[DFT-PBEsol] TiSi (space group Cmmm), neutral Ti vacancy (V_{Ti}), 32-atom cell, Ti-rich: E_f = 1.59 eV
[DFT (LDA)] Sc6AgTe2 (space group P-62m), neutral Ag-on-Te antisite (Ag_{Te}), 27-atom cell, from the pure elements (remark: doubtful: it includes the strain energy of another functional's geometry): E_f = 2.86 eV
[DFT-PBEsol] TiNb5C3 (space group R3), neutral Nb vacancy (site 3 of 3), 36-atom cell, from the pure elements: E_f = 5.10 eV
[rVV10] Na3GaI4 (space group I4/mmm), neutral Na-on-Ga antisite (Na_{Ga}), 32-atom cell, from the pure elements (remark: doubtful: it includes the strain energy of another functional's geometry): E_f = -1.75 eV
[r²SCAN+rVV10] Fe2Pt9Zn (space group P4/mmm), neutral Pt-on-Zn antisite (Pt_{Zn}), 48-atom cell, from the pure elements (remark: doubtful: it includes the strain energy of another functional's geometry): E_f = 1.56 eV
[TM] AcMoGeO6 (space group P312), neutral interstitial H atom (H_{i}), 27-atom cell, from the pure elements (remark: doubtful: it includes the strain energy of another functional's geometry): E_f = 0.25 eV
[DFT-PBEsol] Lu2GeSiO7 (space group Cm), neutral interstitial H atom (H_{i}), 33-atom cell, from the pure elements: E_f = 2.43 eV
[optB86b-vdW] HfGeO4 (space group C2/c), neutral O interstitial, 24-atom cell, from the pure elements (remark: doubtful: it includes the strain energy of another functional's geometry): E_f = 2.24 eV
[DFT-PBEsol] BaO6Br2 (space group C2/c), neutral O vacancy (V_{O}) (site 1 of 3), 36-atom cell, from the pure elements: E_f = 0.84 eV
[DFT-r2SCAN] InGa3Al4As8 (space group Pm), neutral As vacancy (V_{As}) (site 7 of 8), 64-atom cell, from the pure elements: E_f = 3.51 eV
[MACE-MPA-0 (machine-learned potential)] Pb6Se5Te (space group C2/m), neutral Se-on-Pb antisite (Se_{Pb}) (site 1 of 2), 36-atom cell, from the pure elements: E_f = 2.03 eV
[SCAN+rVV10] Y5Sc3Sb8 (space group R-3m), neutral Sb vacancy (V_{Sb}) (next to 2 Sc and 4 Y), 32-atom cell, from the pure elements (remark: doubtful: it includes the strain energy of another functional's geometry): E_f = 3.27 eV
[DFT (LDA)] NbRu3Si2 (space group P4/mmm), neutral Ru vacancy (14-fold site), 24-atom cell, from the pure elements (remark: doubtful: it includes the strain energy of another functional's geometry): E_f = 2.02 eV
[BEEF-vdW] Fe13Ga9 (space group C2/m), neutral Fe vacancy (V_{Fe}) (site 5 of 6), 44-atom cell, Fe-rich (remark: doubtful: it includes the strain energy of another functional's geometry): E_f = 0.51 eV
[DFT-r2SCAN] Mg3Pt2PdGa3 (space group P31m), neutral Ga vacancy (V_{Ga}), 27-atom cell, from the pure elements: E_f = 1.30 eV
[DFT-PBEsol] Zr3In2Al (space group P4/mmm), neutral interstitial H atom (H_{i}), 24-atom cell, from the pure elements: E_f = -0.23 eV
[PET-OMat-S (machine-learned potential)] Zr2AuZn (space group P4/mmm), neutral Zn vacancy (V_{Zn}), 32-atom cell, from the pure elements: E_f = 1.90 eV
[PET-OMat-S (machine-learned potential)] WTiSn2S8 (space group C2/m), neutral S-on-Sn antisite, 24-atom cell, from the pure elements (remark: doubtful: the cell's symmetry or starting geometry may have kept it from a lower structure): E_f = 2.67 eV
[DFT (LDA)] Ta3MoS6Se2 (space group Imm2), neutral Se interstitial, 24-atom cell, from the pure elements (remark: doubtful: it includes the strain energy of another functional's geometry): E_f = 1.44 eV
[DFT-HSE06] BaPt4Al6 (space group P-6m2), neutral Al-on-Pt antisite (Al_{Pt}) (9-fold site), 33-atom cell, from the pure elements (remark: doubtful: it includes the strain energy of another functional's geometry): E_f = 3.19 eV
[BEEF-vdW] Pd3CuO6 (space group R3), neutral Cu-on-Pd antisite (Cu_{Pd}) (site 1 of 3), 40-atom cell, from the pure elements (remark: doubtful: it includes the strain energy of another functional's geometry): E_f = -0.70 eV
[DFT-HSE06] WRhPtNi (space group I-4m2), neutral Ni vacancy (V_{Ni}), 32-atom cell, from the pure elements (remark: doubtful: it includes the strain energy of another functional's geometry): E_f = 1.51 eV
[DFT-r2SCAN] Mg15Sb (space group P-6m2), neutral Mg vacancy (site 2 of 5), 48-atom cell, Sb-rich: E_f = 0.96 eV
[MACE-MPA-0 (machine-learned potential)] Cd3In2GeO8 (space group Cm), neutral interstitial Li atom (Li_{i}), 28-atom cell, from the pure elements: E_f = -1.55 eV
[r²SCAN+D4] CaCu4In8 (space group C2/m), neutral In vacancy (V_{In}) (site 4 of 4), 26-atom cell, from the pure elements: E_f = -0.05 eV
[DFT-HSE06] Ti3Ga (space group Pm-3n), neutral Ga-on-Ti antisite (Ga_{Ti}), 32-atom cell, Ga-rich (remark: doubtful: it includes the strain energy of another functional's geometry): E_f = -0.61 eV
[DFT-r2SCAN] Ba2Pt8As (space group Cm), neutral Pt vacancy (next to 1 As and 7 Pt), 33-atom cell, from the pure elements: E_f = 1.73 eV
[DFT-PBEsol] YNb2Ru3 (space group P4/mmm), neutral Nb self-interstitial (Nb_{i}), 24-atom cell, from the pure elements: E_f = 5.87 eV
[MS-PBEl] In3Ga5As8 (space group Pm), neutral Ga-on-In antisite (Ga_{In}) (site 3 of 3), 32-atom cell, from the pure elements (remark: doubtful: it includes the strain energy of another functional's geometry): E_f = -0.25 eV
[DFT-HSE06] SrBeAsH (space group P3m1), neutral H self-interstitial (H_{i}), 36-atom cell, from the pure elements (remark: doubtful: it includes the strain energy of another functional's geometry): E_f = 1.77 eV
[DFT-PBEsol] AuAsTe (space group P-1), neutral interstitial H atom (H_{i}), 30-atom cell, from the pure elements: E_f = 0.39 eV
[DFT-PBEsol] Co2NiAl (space group I-4m2), neutral Ni-on-Co antisite (Ni_{Co}) (site 2 of 2), 32-atom cell, from the pure elements: E_f = -0.22 eV